First-principles data

low-cristobalite SiO₂(101) (NH₂ coverage: 4.9 nm⁻²), band of the Hf-N stretch of N bonded to two C and Hf (mixed with the rock of CH3 bonded to C; rock of CH3 bonded to N; the higher in wavenumber of 2 such; 2 modes per cell) at the reacting site after the step N-H* + Hf(NEtMe)4 → N-Hf(NEtMe)3* + HNEtMe, computational cell 1.6 nm² in area by rev-vdW-DF2 (remark: such values missed their lab check in r2SCAN+rVV10; one of several forms of this termination; the product may have lower forms) => harmonic vibrational frequency (intensity-weighted average) 553 1/cm